DFT results

Task: estimate the r2SCAN+rVV10 result for GaScSb2 (Pmm2).
Answer: theoretical density 5.52 g/cm³, energy relative to competing phases 214 meV per atom, crystal binding energy relative to isolated atoms 3.66 eV atom⁻¹ and density of states at the Fermi energy 0.33 per eV per atom

Task: estimate the r2SCAN result for Ti2SiN4 (Fd-3m).
Answer: theoretical density 4.30 g/cm³, energy relative to competing phases 162 meV per atom and crystal binding energy relative to isolated atoms 6.14 eV atom⁻¹

Q: What does r2SCAN give for Sn3Hf5Ba (Pbcm)?
A: The theoretical density is 9.17 g/cm³, the energy relative to competing phases is 109 meV per atom, the crystal binding energy relative to isolated atoms is 5.19 eV atom⁻¹ and the density of states at the Fermi energy is 0.52 per eV per atom.

Q: What does r2SCAN+U give for CoNiO2 (Pnnm)?
A: The theoretical density is 6.55 g/cm³.

Task: estimate the r2SCAN result for Sc2ZrRu (P4/mmm).
Answer: theoretical density 5.81 g/cm³, crystal binding energy relative to isolated atoms 5.32 eV atom⁻¹ and density of states at the Fermi energy 0.886 per eV per atom

Q: What does r2SCAN give for BiPt5Y2 (P-3m1)?
A: The theoretical density is 13.88 g/cm³, the energy relative to competing phases is 179 meV per atom, the crystal binding energy relative to isolated atoms is 5.71 eV atom⁻¹ and the density of states at the Fermi energy is 0.64 per eV per atom.

Task: estimate the r2SCAN result for VTiK5OF12 (Cm).
Answer: theoretical density 2.66 g/cm³, energy relative to competing phases 28 meV per atom and crystal binding energy relative to isolated atoms 4.58 eV atom⁻¹

Task: estimate the r2SCAN result for Sc2B (P63/mmc).
Answer: theoretical density 3.23 g/cm³, energy relative to competing phases 19 meV per atom, crystal binding energy relative to isolated atoms 5.18 eV atom⁻¹ and density of states at the Fermi energy 0.53 per eV per atom

Task: estimate the r2SCAN result for LiNbO3-type LiOsO3 (R3c).
Answer: theoretical density 8.33 g/cm³, energy relative to competing phases -31 meV per atom and crystal binding energy relative to isolated atoms 5.16 eV atom⁻¹

Q: What does r2SCAN+U give for Mn3Cr2Ge3O12 (Ia-3d)?
A: The theoretical density is 5.16 g/cm³ and the energy relative to competing phases is 10 meV per atom.
Experiment gives it a density of 5.197 g/cm³ (garnet, X-ray density).

Task: estimate the r2SCAN result for MgCaGe2 (Pnma).
Answer: theoretical density 3.89 g/cm³, energy relative to competing phases 57 meV per atom, crystal binding energy relative to isolated atoms 3.36 eV atom⁻¹ and density of states at the Fermi energy 0.11 per eV per atom

Task: estimate the r2SCAN result for Al4Fe4Ge (P4/m).
Answer: theoretical density 5.57 g/cm³, energy relative to competing phases 112 meV per atom, crystal binding energy relative to isolated atoms 4.21 eV atom⁻¹ and density of states at the Fermi energy 0.60 per eV per atom

Q: What does r2SCAN+U+rVV10 give for GaCo2BiO5 (Pca21)?
A: The theoretical density is 6.22 g/cm³ and the energy relative to competing phases is 89 meV per atom.

Task: estimate the r2SCAN result for CuPdMg (Amm2).
Answer: theoretical density 7.53 g/cm³, energy relative to competing phases 18 meV per atom, crystal binding energy relative to isolated atoms 3.69 eV atom⁻¹ and density of states at the Fermi energy 0.27 per eV per atom

Q: What does r2SCAN give for Mg2PbO4 (Pmma)?
A: The theoretical density is 6.33 g/cm³, the energy relative to competing phases is 34 meV per atom and the crystal binding energy relative to isolated atoms is 4.61 eV atom⁻¹.

Task: estimate the r2SCAN result for Ti3B (Cmcm).
Answer: theoretical density 4.53 g/cm³, energy relative to competing phases 70 meV per atom, crystal binding energy relative to isolated atoms 5.44 eV atom⁻¹ and density of states at the Fermi energy 0.80 per eV per atom